Calculated properties

crystal  symmetry  theory  result
Cs₂ZrO(P₂O₇)  #62  HSE06 hybrid DFT  calculated least direct gap 6.62 eV
Ba₂Cu₂S₃  #12  HSE06 hybrid DFT  calculated least direct gap 2.13 eV; calculated band gap with spin-orbit coupling 1.74 eV; density 4.51 g/cm³; energy above competing phases 50 meV/atom